First-principles data

amorphous As31Sb17Si9Te43 / r2SCAN+D3 (remark: a learned potential made the glass) / formation energy: 0.0481 eV/atom
amorphous Al89Zr11 oxide / r2SCAN+rVV10 (remark: a learned potential made the glass) / density: 3.526 g/cm³ / Young's modulus: 165 GPa / mean coordination of the cations: 4.80 / mean bond length: 1.855 Å / formation energy: -3.28 eV/atom